First-principles data

Si(110) [Fd-3m] with a SnO(001) [P4/nmm] overlayer, coincidence cell 3; r²SCAN+rVV10; work of separation 0.927 J/m²; shortest distance across 2.60 Å; interface dipole -0.842 eV
Fm-3m Al(110) on R3m InSe(0001); r²SCAN+rVV10 (remark: this method failed a lab check: work of separation); work of separation 0.325 J/m²
TmMg(100) [Pm-3m] with a Li(100) [Im-3m] overlayer; r²SCAN+rVV10; work of separation 1.30 J/m²; shortest distance across 3.06 Å; contact potential -0.121 eV
HgCdTe2(001) [P-4m2] [zincblende (100)] with an OsSi(100) [P2_13] overlayer; r²SCAN+rVV10; work of separation 1.47 J/m²; shortest distance across 2.65 Å; interface dipole 0.301 eV
FeSi2(010) [Cmce] with a Cu(100) [Fm-3m] overlayer; r²SCAN+rVV10 (remark: this method failed a lab check: work of separation); work of separation 3.10 J/m²
Ir(111) [Fm-3m] with a Rh(111) [Fm-3m] overlayer; r²SCAN+rVV10; work of separation 5.72 J/m²; shortest distance across 2.68 Å; contact potential -0.425 eV
P-4m2 InGaAs2(100) [zincblende (110)] on R3m BaTiO3(11-20); r²SCAN+rVV10; work of separation 1.09 J/m²; shortest distance across 2.20 Å; interface dipole 1.25 eV
P6222 TaGe2(0001) on Fm-3m VH2(111); r²SCAN+rVV10; work of separation 2.79 J/m²; shortest distance across 1.96 Å; contact potential 0.0586 eV
InSb(110) [F-43m] with a LaAlO3(110) [Pm-3m] overlayer; r²SCAN+rVV10; work of separation 0.619 J/m²; shortest distance across 2.06 Å; interface dipole -0.370 eV
NiSi(001) [Pnma] with an Y3Ge5(010) [Fdd2] overlayer; r²SCAN+rVV10; work of separation 2.36 J/m²; shortest distance across 2.37 Å; contact potential -0.943 eV
Pm-3m HoTl(110) on Fd-3m La2Zr2O7(110); r²SCAN+rVV10 (remark: this method failed a lab check: work of separation); work of separation 1.35 J/m²
ScSb(100) [Fm-3m] with a LaS(100) [Fm-3m] overlayer; r²SCAN+rVV10; work of separation 1.47 J/m²; shortest distance across 2.78 Å; contact potential -2.25 eV
BiVO4(010) [Pbcn] with a ZrMo2(110) [Fd-3m] overlayer; r²SCAN+rVV10 (remark: this method failed a lab check: work of separation); work of separation 2.80 J/m²
Zr3AlN(001) [Cmcm] with a Na(110) [Im-3m] overlayer; r²SCAN+rVV10; work of separation 1.10 J/m²; shortest distance across 3.07 Å; contact potential -1.04 eV
RuAl(110) [Pm-3m] with a TiRe(110) [Pm-3m] overlayer; r²SCAN+rVV10; work of separation 6.07 J/m²; shortest distance across 2.60 Å; contact potential 0.168 eV
TaON(100) [P2_1/c] with a BaSnF6(10-10) [R-3] overlayer; r²SCAN+rVV10; work of separation 1.27 J/m²; shortest distance across 1.94 Å; interface dipole -0.721 eV
PdSi(111) [Pnma] with a Zr3Te(110) [I-4] overlayer; r²SCAN+rVV10; work of separation 4.36 J/m²; shortest distance across 2.60 Å; contact potential -1.27 eV
film of Ru(0001) on ZrC(001) (rock salt type); r²SCAN+rVV10; work of separation 3.42 J/m²; work of adhesion (at most twice the metal's surface energy) 3.42 J/m²; contact angle 86.9 degrees; spacing 1.56 Å
ZnO(10-10) [P6_3mc] with a Ti2AlC(0001) [P6_3/mmc] overlayer; r²SCAN+rVV10 (remark: this method failed a lab check: work of separation); work of separation 3.59 J/m²
R3m CsGeI3(11-20) on C2/m BaBiO3(111); r²SCAN+rVV10; work of separation 0.744 J/m²; shortest distance across 1.79 Å; interface dipole 0.839 eV
RbLaO2(10-14) [R-3m] with a LaOF(100) [P4/nmm] overlayer; r²SCAN+rVV10; work of separation 1.05 J/m²; shortest distance across 2.45 Å; interface dipole 0.736 eV
Ba4As2O(001) [I4/mmm] with a Cu2ZnGeTe4(001) [I-4] overlayer; r²SCAN+rVV10; work of separation 1.02 J/m²; shortest distance across 2.35 Å; interface dipole 1.61 eV
YSi2(103) [I4_1/amd] with a Bi4Se3(0001) [R-3m] overlayer; r²SCAN+rVV10; work of separation 0.599 J/m²; shortest distance across 3.05 Å; contact potential 0.106 eV
R-3m Bi2Te3(0001) on Pnnm InS(010); r²SCAN+rVV10; work of separation 0.270 J/m²; shortest distance across 3.55 Å; interface dipole -0.507 eV